DFT results

1. 4H-SiC [P63mc], O on C's site, 4H polytype, hexagonal (h) C site, charge +1, 1 unpaired electron: r²SCAN on-site force constant of O (softest direction) 7.0 eV/Å², on-site force constant of O (intermediate direction) 13.2 eV/Å², on-site force constant of O (stiffest direction) 14.1 eV/Å²
2. gallium monoarsenide, arsenic-site oxygen, relaxed off-site O configuration, -1 charge state: r²SCAN (remark: rough, as a distortion around the defect is nearly unstable) on-site force constant of O (softest direction) 2.5 eV/Å², on-site force constant of O (intermediate direction) 10.2 eV/Å², on-site force constant of O (stiffest direction) 15.1 eV/Å²